Calculated properties

[r2SCAN] Nb3AsS3 (P63/m): DOS at the Fermi level = 0.32 per eV per atom
[r2SCAN] YIr₂Ga₂ (No. 139): DOS at the Fermi level = 0.63 per eV per atom
[r2SCAN] Ta3Fe (P4/mmm): DOS at the Fermi level = 0.58 per eV per atom
[r2SCAN] LaRh₂O₅ (No. 62): DOS at the Fermi level = 0.27 per eV per atom
[r2SCAN] YPd8Zn2 (C2/m): DOS at the Fermi level = 0.31 per eV per atom
[r2SCAN] CaYMgGa (No. 216): DOS at the Fermi level = 0.40 per eV per atom
[r2SCAN] Y₂AgIn (No. 225): DOS at the Fermi level = 0.60 per eV per atom
[r2SCAN] W₃MnB₄ (No. 25): DOS at the Fermi level = 0.30 per eV per atom
[r2SCAN] PtAg₄Au (No. 123): DOS at the Fermi level = 0.32 per eV per atom
[r2SCAN] ScMgCuAu (F-43m): DOS at the Fermi level = 0.52 per eV per atom
[r2SCAN] Y3Au (Cmcm): DOS at the Fermi level = 0.85 per eV per atom
[r2SCAN] Sc₃InAl₂ (No. 123): DOS at the Fermi level = 0.49 per eV per atom